Simulation summary

| Compound | System | Method | Remark | out-of-plane polar cation–anion displacement δz in cation plane 2 [angstrom] | out-of-plane polar cation–anion displacement δz in cation plane 3 [angstrom] | out-of-plane polar cation–anion displacement δz in cation plane 4 [angstrom] | out-of-plane polar cation–anion displacement δz in cation plane 5 [angstrom] | out-of-plane polar cation–anion displacement δz in cation plane 6 [angstrom] | out-of-plane polar cation–anion displacement δz in cation plane 7 [angstrom] |
|---|---|---|---|---|---|---|---|---|---|
| a shorted capacitor of polar (Pca21) ZrO2 (001) between Ti-ended TiC(111) electrodes | 8 cation planes thick, rock-salt TiC strained to fit the film, abrupt single-domain model, polarization counted from cubic fluorite, planes counted from the interface that the polarization points away from | r²SCAN+rVV10 | not checked against measurements; the film became distorted at an interface | 0.27 | 0.28 | 0.28 | 0.28 | 0.28 | 0.18 |
| orthorhombic (Pca2_1) Hf₀.₅Zr₀.₅O₂(001) ferroelectric capacitor with Ti-terminated TiN(111) electrodes at zero bias | 8 cation planes thick, ordered alloy, rock-salt TiN strained to fit the film, abrupt single-domain model, polarization counted from cubic fluorite, with Nb in place of all the outermost cations and 1/2 O added for each outermost cation at its top interface, polarized toward the top interface, planes counted from the interface that the polarization points away from | r²SCAN+rVV10 | not checked against measurements | 0.29 | 0.30 | 0.30 | 0.30 | 0.30 | 0.30 |
| a shorted capacitor of polar (Pca21) HfO2 (001) between O-ended RuO2(100) electrodes | 8 cation planes thick, rutile RuO2 strained to fit the film, abrupt single-domain model, polarization counted from cubic fluorite, polarized from bottom to top, with one O moved from the film's outermost layer into the electrode at the top interface, one per 79 Å², neutral cell, planes counted from the interface that the polarization points away from | r²SCAN+rVV10 | not checked against measurements; an electrode reconstructed | 0.12 | 0.19 | 0.19 | 0.20 | 0.20 | 0.20 |